DFT (PBEsol) predicts that wurtzite GaN, 180° domain wall, (10$\bar{1}$0) wall plane (IDB* boundary on {10-10}, -3% equibiaxial strain ⊥ c) (remark: not checked against measurements) has a domain wall energy of 377.2 mJ/m², an E$_a$ for one-step motion of the whole domain wall, per unit area of 693.6 mJ/m² and a polarisation change across the domain wall of 293.4 μC/cm².
LDA on r2SCAN+rVV10 geometries gives the 180° domain wall on (10-10) in wurtzite ZnO (the zigzag inversion boundary IDB*, at +5% biaxial strain across the polar axis) (remark: not checked against measurements) a domain wall energy of 122.8 mJ/m² and an E$_a$ for one-step motion of the whole domain wall, per unit area of 99.5 mJ/m².